Computed values

We ran HSE on a vanadium-for-titanium substitution in anatase TiO2 (I41/amd) (charge +2, spin 1/2, about C1 symmetry, nucleus: Ti with 6 O at 1.88 to 2.23 Å, 2.23 Å from the atom with the most spin) (remark: hardly checked against measurements for such a metal; a lower, rearranged state exists) and found that its smallest-magnitude principal value of the ⁴⁷Ti hyperfine tensor is 2.00 MHz, its intermediate-magnitude principal value of the ⁴⁷Ti hyperfine tensor is 2.02 MHz, its principal value of A(⁴⁷Ti) with the largest magnitude is 2.22 MHz and its core-polarization contribution to the ⁴⁷Ti isotropic hyperfine coupling is -0.49 MHz.